First-principles data

Within r²SCAN, ScZr2Fe4Ge4 (Immm, #71) is found to have an average net Bader charge per Sc atom of 1.59 e, an average net Bader charge per Zr atom of 1.49 e, an average net Bader charge per Fe atom of -0.09 e and an average net Bader charge per Ge atom of -1.06 e.
Within r²SCAN, Nb2V3Ru (R-3m, #166) is found to have an average net Bader charge per Nb atom of 0.68 e, an average net Bader charge per V atom of 0.22 e and an average net Bader charge per Ru atom of -2.02 e.
RuPd7Pt4 (P-3m1) was studied in r²SCAN, where its average net Bader charge per Ru atom equals 0.19 e, its average net Bader charge per Pd atom equals 0.04 e and its average net Bader charge per Pt atom equals -0.12 e.
Hf2S3 (Cc, #9) was studied in r²SCAN, where its average net Bader charge per Hf atom equals 1.96 e and its average net Bader charge per S atom equals -1.31 e.
Au7Zn2Al2 (Imm2) was studied in r²SCAN, where its average net Bader charge per Au atom equals -0.72 e, its average net Bader charge per Zn atom equals 0.59 e and its average net Bader charge per Al atom equals 1.91 e.
Within r²SCAN, HfVGe (I4/mmm) is found to have an average net Bader charge per Hf atom of 1.36 e, an average net Bader charge per V atom of 0.49 e and an average net Bader charge per Ge atom of -1.85 e.
BaAgAsS3 (C2/m, #12) was studied in r2SCAN+rVV10, where its average net Bader charge per Ag atom equals 0.40 e, its average net Bader charge per Ba atom equals 1.52 e, its average net Bader charge per As atom equals 0.75 e and its average net Bader charge per S atom equals -0.89 e.
Within r2SCAN+rVV10, C3H7NO2S (P21/c) is found to have an average net Bader charge per C atom of 0.67 e, an average net Bader charge per H atom of 0.25 e, an average net Bader charge per O atom of -1.28 e, an average net Bader charge per N atom of -1.19 e and an average net Bader charge per S atom of -0.02 e.
Within r²SCAN, La6PdAl2 (P-62m, #189) is found to have an average net Bader charge per La atom of 0.78 e, an average net Bader charge per Pd atom of -1.77 e and an average net Bader charge per Al atom of -1.45 e.
Within r²SCAN, Ag2In8Sn3 (C2/m, #12) is found to have an average net Bader charge per Ag atom of -0.54 e, an average net Bader charge per In atom of 0.21 e and an average net Bader charge per Sn atom of -0.19 e.
Na2CO3 (P63/mmc, #194) was studied in r²SCAN, where its average net Bader charge per Na atom equals 0.90 e, its average net Bader charge per C atom equals 2.33 e and its average net Bader charge per O atom equals -1.38 e.
Within r²SCAN, Au6Ga2Al (P-62m, #189) is found to have an average net Bader charge per Au atom of -0.58 e, an average net Bader charge per Ga atom of 0.72 e and an average net Bader charge per Al atom of 2.02 e.
ordered Ta0.75Nb0.25Mn2 (P3m1, #156) was studied in r²SCAN, where its average net Bader charge per Ta atom equals 0.57 e, its average net Bader charge per Nb atom equals 0.69 e and its average net Bader charge per Mn atom equals -0.30 e.
LaTeF (P-6m2, #187) was studied in r²SCAN, where its average net Bader charge per La atom equals 1.99 e, its average net Bader charge per Te atom equals -1.15 e and its average net Bader charge per F atom equals -0.84 e.
La8Ir4Au (R-3m, #166) was studied in r²SCAN, where its average net Bader charge per La atom equals 1.19 e, its average net Bader charge per Ir atom equals -2.02 e and its average net Bader charge per Au atom equals -1.42 e.
Within r2SCAN+U, Mg30NiAlO32 (P4/mmm, #123) is found to have an average net Bader charge per Mg atom of 1.74 e, an average net Bader charge per Ni atom of 0.64 e, an average net Bader charge per Al atom of 2.57 e and an average net Bader charge per O atom of -1.74 e.
Within r²SCAN, Ag2Br2F (Pnma, #62) is found to have an average net Bader charge per Ag atom of 0.73 e, an average net Bader charge per Br atom of -0.38 e and an average net Bader charge per F atom of -0.71 e.
ZnMnIn2F6 (Fm-3m, #225) was studied in r2SCAN+U, where its average net Bader charge per Zn atom equals 1.51 e, its average net Bader charge per Mn atom equals 1.65 e, its average net Bader charge per In atom equals 0.95 e and its average net Bader charge per F atom equals -0.84 e.
double perovskite Ba2DyNbO6 was studied in r²SCAN, where its average net Bader charge per Ba atom equals 1.59 e, its average net Bader charge per Dy atom equals 2.16 e, its average net Bader charge per Nb atom equals 2.87 e and its average net Bader charge per O atom equals -1.37 e.
La6Rh3Pt (P21/m) was studied in r²SCAN, where its average net Bader charge per La atom equals 1.22 e, its average net Bader charge per Rh atom equals -1.81 e and its average net Bader charge per Pt atom equals -1.86 e.
Rh6Ga5Al (Immm, #71) was studied in r²SCAN, where its average net Bader charge per Rh atom equals -0.89 e, its average net Bader charge per Ga atom equals 0.66 e and its average net Bader charge per Al atom equals 2.06 e.
AmS2O9 (P-1) was studied in r²SCAN, where its average net Bader charge per Am atom equals 2.72 e, its average net Bader charge per S atom equals 4.02 e and its average net Bader charge per O atom equals -1.19 e.
Within r²SCAN, Y8RuPd2 (C2/m, #12) is found to have an average net Bader charge per Y atom of 1.15 e, an average net Bader charge per Ru atom of -3.52 e and an average net Bader charge per Pd atom of -2.85 e.
Within r²SCAN, Na3Sc3PuS8 (R-3m, #166) is found to have an average net Bader charge per Na atom of 0.87 e, an average net Bader charge per Sc atom of 1.89 e, an average net Bader charge per Pu atom of 1.93 e and an average net Bader charge per S atom of -1.27 e.